transition-state theory on rev-vdW-DF2//r²SCAN+rVV10 gives the etch step (*Si)2(*SiH)SiH + H2(g) → (*Si)(*SiH)SiH2 + *SiH (H2 breaking the Si-Si back bond) on Si(100)-(2×1):H with one H on each dimer atom (cell area 1.18 nm²) (remark: r2SCAN+rVV10 missed its lab check on barriers) a log10(rate/s⁻¹) per free site, from the gas at 1 Torr and 25 °C of -37.2, a log10(rate/s⁻¹) per free site, from the gas at 1 Torr and 250 °C of -19.5 and a log10(rate/s⁻¹) per free site, from the gas at 1 Torr and 600 °C of -10.1.
transition-state theory on ωB97M-V//r²SCAN+rVV10 gives the reaction O-AlMe(OiPr)* + H → O-Al(OiPr)* + CH4 (ligand's removal by a hydrogen atom; following O-H* + AlMe2(OiPr) → O-AlMe(OiPr)* + CH4; the grafted Al is bonded to one O and one OH of the surface) on α-cristobalite SiO2(101) with 4.9 single silanols per nm² (1.63 nm² cell) (remark: not checked against measurements) a log10(rate/s⁻¹) per free site from the gas at 1 Torr, 100 °C of -11.4, a log10(rate/s⁻¹) per free site from the gas at 1 Torr, 200 °C of -8.1, a log10(rate/s⁻¹) per free site from the gas at 1 Torr, 300 °C of -6.0 and a log10(rate/s⁻¹) per free site from the gas at 1 Torr, 400 °C of -4.5.